Calculated properties

thermal ALD of Mo on Mo(321) using MoCl4 and CH3OH, doses: 10 Pa for 2 s then 100 Pa for 10 s, with 5 s purges | a mean-field microkinetic model on r2SCAN+rVV10//rev-vdW-DF2 (worse than guessing on published processes) (remark: this model missed its lab check; every site acts as a step edge in the model; saturation is unsure, as dense layers rebuild the surface; no growth of Mo, with solid MoCl2 favoured; that may be false, as this functional puts deposition too far uphill) | net Mo growth per cycle (200 °C): 0.00 atoms/nm²